Crystal; Symmetry; System; Functional; Volume [Å³ per atom]
YZn2Ga2; I4/mmm; at 4.5 GPa; SevenNet-l3i5 (machine-learned potential); 17.7
In3Ga2Al2P7; I-4m2; -; r2SCAN; 22.6